Calculated properties

With PBEsol on HSE06 geometries, we obtain for the vacancy–Si complex (V_O–Si_La) in A-type La₂O₃ (charge +2, spin 1/2, on the O site with 6 La at a mean 2.73 Å, about Cs symmetry, nucleus: O with 1 Si at 1.65 Å and 3 La at 2.65 to 2.84 Å, 5.35 Å from the atom with the most spin, mean of 2 alike) a ¹⁷O A_iso of -7.22 MHz, a ¹⁷O anisotropic hfi parameter (A∥ − a)/2 of -0.92 MHz, a ¹⁷O CQ of -2.80 MHz and a Voronoi atomic spin population ρ of 0.038 electrons. Calculations on the third transition state in the aqueous cleavage of the Ge-Ge bond of Ge(GeH3)(OH)2-GeH3 (a cluster model of germanium) by F⁻ (1 further explicit water, etchant at 1 mol/L, associative path; at this point: H transfer) with B3LYP-D4/C-PCM yield a d(Ge–Ge) for the bond to the leaving group of 4.157 Å and an imag. freq. (abs. value) of 1377 cm-1. Calculations on H₃O⁺-assisted hydrolysis of Zn(OH)(H₂O)₂–SH (a cluster mimicking ZnS) at the Zn–S bond in water (microsolvated by 3 additional H2O, c(etchant) = 1 mol/L, bond hydrolysis) with r²SCAN-D4/SMD//B3LYP-D4 (remark: this method missed its lab check; the change with temperature is unreliable; the metal has fewer neighbors than in many solids, so may react far more easily than its film; the metal may hold too few waters; ωB97M-V's barriers on metals are below measured ones) yield a base-10 logarithm of the per-bond Eyring rate in s⁻¹ at 80 °C and an etchant concentration of 1 mol L⁻¹ of 4.6 and a base-10 logarithm of the per-bond Eyring rate in s⁻¹ at 160 °C and an etchant concentration of 1 mol L⁻¹ of 6.2. With optB88-vdW on rev-vdW-DF2 geometries, we obtain for an ordered monolayer of the phosphonic acid C12H24F3O3P (R-PO(OH)2 → RPO3H* + ½ H2, R = 12,12,12-trifluorododecyl) on unmodified cobalt (0001) (packing density 4.76 molecules/nm², 1 per supercell) (remark: this kind of calculation missed its lab check; such changes were mostly too negative; noisy by about 0.05 eV) a work function change upon coating of -0.41 eV. With r2SCAN meta-GGA, we obtain for substitutional N on the Si site at a perfect 60° dislocation in Si (space group Fd3̄m) (Burgers vector 1/2⟨110⟩, line along ⟨110⟩, glide plane (111), core structure: glide set, with a 5/7 ring and its core atoms paired along the line, one defect per 15.4 Å of line) (remark: this method missed its lab check) a defect–dislocation binding energy for q = +1, positive for attraction of 2.02 eV. Calculations on atomic Al adsorbed on Al/Ir-terminated IrAl(110) precovered with 9.8 Al per nm² (1.02 nm² surface supercell) with RPBE//rev-vdW-DF2 (remark: the same calculation in rev-vdW-DF2 missed its lab check on clean surfaces; the search may have missed a lower arrangement of the layer) yield a ΔE_form vs. Al(s) of -0.10 eV and a coverage-induced change in adsorption energy from the clean surface (positive if weaker) of 0.57 eV. Calculations on the N_O defect in a-Ga-Zn-O (Ga/Zn = 2/1) (nearest neighbors of the original O atom: Ga (1.94 Å), Zn (1.97 Å), Zn (1.98 Å), Ga (2.13 Å)) with HSE06 hybrid DFT (remark: a learned potential made the glass; not checked against measurements, and a related check on crystals missed; the RPA puts such levels lower in energy; one site in one model; includes a lasting rearrangement of the glass) yield a (−1/+1) transition level below the conduction band of 1.68 eV. Calculations on the H–Mg complex (Hᵢ–Mg_Ga) in GaAs (charge -1, spin 1/2, about Cs symmetry, nucleus: As with 3 Ga at 2.41 to 2.42 Å, 1 H at 2.55 Å and 1 Mg at 2.55 Å, 2.55 Å from the atom with the most spin) with HSE06 hybrid DFT (remark: this charge is never the stable one; not fully relaxed) yield a ⁷⁵As NQCC of -99.9 MHz, an EFG asymmetry parameter η of 0.01, a Voronoi atomic spin population ρ of 0.015 electrons, a spin-up minus spin-down s occupation in the atom's PAW sphere of 0.006 electrons and an integrated d spin density inside the atomic PAW sphere of 0.003 electrons. Calculations on the reaction SiI2OCH3* → CH3O* + SiI2* on Si-terminated ZrSi2(021) (axes c < a < b) with r²SCAN+rVV10//rev-vdW-DF2 (remark: not checked against measurements) yield a ΔrE for separately adsorbed species of -0.31 eV. With DD-PBE0 on HSE06 geometries, we obtain for Lu on Hf's site next to a vacancy of O in monoclinic HfO2 (space group P21/c) (charge 0, spin 1/2, on the O site with 3 Hf at a mean 2.08 Å, about C1 symmetry, nucleus: Hf with 6 O at 2.03 to 2.22 Å, with the most spin) (remark: hardly checked against measurements for such a metal; the orbital term is left out, and may be large; the isotropic part lacks core polarization) an isotropic component of the ¹⁷⁷Hf hyperfine tensor of 172 MHz and an axial part (A∥ − A_iso)/2 of the ¹⁷⁷Hf hyperfine tensor of 14.0 MHz. Calculations on the reaction CH2NH* → CH2* + NH* on Si-terminated HfSi(210) (axes b < c < a) with rev-vdW-DF2 (remark: this method missed its lab check) yield an energy barrier for the surface reaction from the adsorbed initial state of 1.24 eV and an apparent activation barrier, referenced to the gas-phase reactant of -0.64 eV. With HSE06-D3(BJ)//r²SCAN+rVV10, we obtain for the reaction O-H* + O-SiH2Cl* → (O)2SiH2* + HCl (later ligand exchange; following O-H* + SiH2Cl2 → O-SiH2Cl* + HCl; the grafted Si is bonded to one O of the surface) on hydroxylated α-Al2O3(0001), with 15.3 bridging OH per nm² (1.37 nm² cell) (remark: not checked against measurements) an overall reaction energy to separated products, best site found of 0.76 eV. Calculations on a substitutional Hg impurity (Hg_Ge) in Ge (at the measured lattice, charge 0, spin 1, about C3v symmetry, nucleus: Ge with 4 Ge at 2.43 to 2.46 Å, 3.99 Å from the atom with the most spin, mean of 3 alike) with r²SCAN on HSE06 geometries (remark: the ground state is unsure; probably depends on the cell's size; sensitive to the k-mesh) yield a Voronoi atomic spin population ρ of 0.017 electrons. Calculations on (Mg + W)-doped rutile TiO₂ (16-f.u. cell, Ti sites substituted with 1 Mg and 1 W) (most favourable arrangement found, vanishing stress tensor, Fmm2) with HSE06 on r²SCAN+rVV10 geometries (remark: not checked against measurements) yield a computed E_gap of 3.5 eV. With r²SCAN with half a core hole, we obtain for an O atom (of a hydroxyl; neighbours Zn at 2.06 Å (which has 4 O), Zn at 2.07 Å (4 O), In at 2.18 Å (6 O); H at 0.979 Å; 0.98 Å from the defect) at interstitial H (charge +1; as a hydroxyl; nearest metals Zn at 2.3 Å, Zn at 2.5 Å, Zn at 2.5 Å, Zn at 2.5 Å and In at 2.6 Å) in amorphous In-Zn mixed oxide with a molar In-to-Zn ratio of 1:3 (remark: such values missed their lab check; a learned potential made the glass) an oxygen K-edge absorption threshold shift ΔE relative to the same atom in the absence of the defect of 2.54 eV and an O K-edge NEXAFS centroid shift referenced to the same atom without the defect of 1.26 eV. With r2SCAN meta-GGA, we obtain for Ta on Al's site in rhombohedral LaAlO3 (space group R-3c) a Q_Bader(Ta), q = +2 of 2.98 e. With RPBE//rev-vdW-DF2, we obtain for the reaction Sc(N(CH3)2)3* → Sc(N(CH3)2)2* + N(CH3)2* on Al/Sc-terminated Al3Sc(111) precovered with 3.4 N(CH3)2 per nm² (2.03 nm² surface supercell) (remark: the layer rearranges into a higher form than its reference, and a lower one may exist; an adsorbed state may be short-lived; the reactant is unbound in this method, so this means little) an energy barrier for the surface reaction from the adsorbed initial state of 0.54 eV. With RPBE//rev-vdW-DF2, we obtain for Si₂H₆* dissociation to 2 SiH₃* on the Si/Ti termination of Ti₅Si₃(0001) (remark: not checked against measurements; the program warned about an electronic state) a ΔrE for separately adsorbed species of -1.38 eV. Calculations on the reaction AsH2C(CH3)3(g) + Cl* → AsHC(CH3)3* + HCl(g) (exchange with a surface group; the molecule's H atom bonds to the surface group's Cl atom, and the rest of the molecule stays on the surface) at a surface Ga atom on otherwise clean 2×4-reconstructed GaP(001) with mixed (heteronuclear) dimers (an adjacent phosphorus terminated by hydrogen, lateral cell area 2.36 nm²) with HSE06-D3(BJ)//r²SCAN+rVV10 (remark: not checked against measurements; the barrier may be largely the molecule's release from another site) yield an energy barrier relative to the adsorbed reactants of 1.17 eV, a barrier height measured from the separated reactants of -0.10 eV, a back-reaction barrier from the surface-bound products of 0.24 eV and an overall barrier for reaction and desorption, taken as the largest uphill energy difference from any earlier to any later state of 1.39 eV. With ωB97M-V//ωB97X-D3(BJ), we obtain for the gas-phase dissociative ionization e⁻ + Pt(CO)3(CNMe) → Pt(CO)3 + CNMe⁺ + 2 e⁻ (CNMe: methyl isocyanide) (remark: not checked against measurements) a thermochemical reaction threshold ΔE(0 K) of 12.22 eV. With PBE0-D3(BJ)//ωB97X-D3(BJ), we obtain for the vapor-phase conversion of ReF₆ and CH₃ into ReF₅ and CH₃F by an abstraction mechanism (remark: the same calculation in ωB97M-V missed its lab check on activation energies; strong spin-orbit coupling is left out) a TS enthalpy relative to isolated reactants (triplet surface, T = 298 K) of -8.8 kJ mol⁻¹. Calculations on the ligand transfer F* + MoO2Cl2 → Cl* + MoO2FCl, which hands Cl to a top Li atom (originally bonded to 5 F) on (100)-oriented LiF surface (surface unit cell of 1.18 nm²) with r²SCAN+rVV10 yield a zero-point energy change upon adsorption prior to reaction of 0.02 eV and a zero-point energy correction to the reaction energy, from separated reactants to separated products of 0.00 eV. Calculations on the etch step (*N)2SiF2 + HF(g) → (*N)SiF3 + *NH (HF breaking the Si-N back bond, with a neighbouring group of the surface as the proton's relay; once the site has reacted with 1 HF) on amorphous Si3N4 with 4.3 NH2 and 4.3 NH per nm² (at the Si that starts bonded to F at 1.59, F at 1.61, N at 1.73 and N at 1.75 Å, whose 1.73 Å bond breaks, 1.16 nm² cell) with RPBE//r²SCAN+rVV10 (remark: r2SCAN+rVV10 missed its lab check on barriers; its edge-sharing tetrahedra may be unusually reactive; one patch of a glass that a learned potential made; one site of one small amorphous model; the surface is metastable, as it has a lower form) yield an energy of the transition state with respect to the infinitely separated reactants of 1.84 eV and a ΔE‡_rev of 1.42 eV. Calculations on the reaction Rh(C2H4)2(Cp)* → Rh(cyclo[CCHCHCHCH])(C2H4)2* + H* on Al/Rh-terminated RhAl(110) with harmonic transition-state theory on RPBE//rev-vdW-DF2 (remark: an adsorbate's ring lies on the surface, and has nearly left its metal) yield a 300 °C reverse rate constant per site at unit coverages, log10(k/s⁻¹) of 6.1.